Within DFT-r2SCAN, WCr₂PtC (P4/mmm) is found to have a density of 12.96 g cm⁻³, a mean nearest-neighbor separation of 2.148 Å, an a-axis length of 3.943 Å, a lattice constant c of 4.077 Å and a mean distance between the carbon site and the 6 closest atoms of 1.994 Å.
Within MACE-MPA-0 (machine-learned potential), SrCoCuGa₂ (P4/mmm) is found to have a bulk modulus K of 64 GPa.
LiBi₂NbO₆ (R3) was studied in DFT-PBEsol, where its VRH shear modulus G equals 30.16 GPa, its Hill-averaged Young's modulus equals 78.55 GPa, its second-order elastic constant C11 equals 149.0 GPa, its second-order elastic constant C12 equals 85.85 GPa and its second-order elastic constant C13 equals 24.38 GPa.
Ag₂InF₅ (Cmcm) (+1% biaxial strain in (010), no Poisson relaxation) was studied in DFT-HSE06, where its calculated band gap E_g equals 2.98 eV.
In₂SnP (P6₃/mmc) was studied in DFT-r2SCAN, where its volume equals 24.6 A^3/atom.
FePb4 (P4/mcc) (on the lattice of FeSn4) was studied in DFT-r2SCAN (remark: doubtful), where its second-order elastic constant C44 equals 7.82 GPa, its Poisson's ratio from the Hill-averaged bulk and shear moduli equals 0.417, its longitudinal wave speed c_L in a polycrystal equals 3.098 km s⁻¹, its transverse elastic wave velocity in the polycrystal equals 1.170 km s⁻¹ and its θ_D from the mean sound velocity equals 139.7 K.
Within SevenNet-0 (machine-learned potential), MgVO₃ (Cmcm) is found to have a lowest zone-centre optic mode frequency (negative when imaginary) of 79.35 cm-1.
LaCr2AlO6 (R3) was studied in PBEsol+SOC (remark: not the ground state), where its magnetic moment per atom equals 0.60 μB per atom.
Within DFT-PBEsol, TaIr3Al2 (P4/mmm) is found to have a second-order elastic constant C33 of 410.1 GPa, a second-order elastic constant C44 of 161.6 GPa, a Poisson's ratio from the Hill-averaged bulk and shear moduli of 0.274, a longitudinal wave speed c_L in a polycrystal of 5.352 km s⁻¹, a transverse elastic wave velocity in the polycrystal of 2.985 km s⁻¹ and a θ_D from the mean sound velocity of 409.3 K.
FePt₂ (I4₁/amd) (AFM stacking of FM (110) layers) was studied in DFT-r2SCAN, where its density equals 16.99 g cm⁻³ and its mean nearest-neighbor separation equals 2.708 Å.
Zr₂GaB (R3̄m) was studied in PBEsol+SOC, where its E_f equals -0.51 eV per atom.
C₇H₃ClN₂O₂ (P1̄) (+1.6% [010] uniaxial strain, lateral dimensions fixed) was studied in rVV10, where its calculated band gap E_g equals 2.46 eV.
Within DFT-PBEsol, CrZn (P4/nmm) (spin spiral with a rotation angle of 90°) is found to have a magnetic moment per atom of 0.00 μB per atom.
Within PET-OMat-S (machine-learned potential), Nb₆AgPd₃ (Amm2) is found to have an E_f of -0.16 eV per atom.
Within DFT-HSE06, Fe₃Ir (P4/mmm) (remark: doubtful: it includes the strain energy of another functional's geometry) is found to have an E_f of -0.27 eV per atom.
Within HISS, YCo₂NiGa₄ (R3̄m) (under uniaxial strain of -0.5% in the [0001] direction) is found to have a volume of 14.6 A^3/atom.
Within DFT-HSE06, AuPd₂CoSn₂ (P3m1) is found to have a bulk modulus K of 145 GPa.
PbCd₂Se₃ (P2₁/m) was studied in M06-SX, where its calculated band gap E_g equals 0.98 eV.
alpha-PbO2-type GeO₂ (Pbcn) (biaxial ε_∥ = -3%, (010) plane) was studied in MS-B86bl, where its strain energy per atom equals 26.73 meV per atom and its average in-plane normal stress (+ tensile, − compressive) equals -13.87 GPa.
Mn₆FeInO₂ (Fm3̄m) (-3.6% biaxial strain in (001), no Poisson relaxation) was studied in DFT-r2SCAN, where its DOS near E_F (about ±0.2 eV) equals 0.500 states/eV per atom, its maximum spin magnetic moment on a single atom equals 3.582 Bohr magnetons and its average in-plane normal stress (+ tensile, − compressive) equals -7.113 GPa.
TiNb₂AlC₂ (P6₃/mmc) was studied in PBEsol+DMFT, where its long-time d-shell moment in the paramagnet (maximum over sites) equals 0.061 Bohr magnetons, its largest instantaneous d-shell magnetic moment equals 1.685 Bohr magnetons and its quasiparticle mass enhancement equals 1.071.
Pd₂Cd (C2/m) was studied in optB86b-vdW, where its DOS near E_F (about ±0.2 eV) equals 0.414 states/eV per atom.
Within DFT-PBEsol, ScNiGa (P6̄2m) (remark: doubtful) is found to have a DOS near E_F (about ±0.2 eV) of 0.731 states/eV per atom.
Ta4VFe5 (P4/mmm) was studied in DFT-PBEsol, where its transverse elastic wave velocity in the polycrystal equals 2.328 km s⁻¹ and its θ_D from the mean sound velocity equals 328.6 K.
ordered Mg₀.₅Zn₀.₅S (Cc) was studied in PET-OMAD-S (machine-learned potential), where its volume equals 20.8 A^3/atom.
GaVSe₄ (P2₁2₁2) was studied in DFT-PBEsol, where its volume equals 20.2 A^3/atom.
alpha-Na₂UO₄ was studied in DFT-HSE06 (remark: doubtful), where its electron effective mass equals 7.06 mₑ.
Sc₅Hf₃N₈ (R3̄m) was studied in r2SCAN+rVV10 (remark: doubtful: it includes the strain energy of another functional's geometry), where its E_f equals -2.24 eV per atom.
Within DFT-r2SCAN, B-Ta₂O₅ is found to have a hole effective mass (harmonic mean over directions) of 3.900 mₑ.
Within DFT-r2SCAN, Ni2In-type MnFeGe (P6₃/mmc) (under uniaxial strain of +2% in the [11̄00] direction) is found to have a magnetic moment per atom of 1.77 μB per atom.
VPd₆In (P4/mmm) was studied in rVV10, where its lowest zone-centre optic mode frequency (negative when imaginary) equals 87.99 cm-1.
Within DFT (LDA), C₃H₆CrN₂O₆ (P2₁/m) is found to have a volume of 9.3 A^3/atom.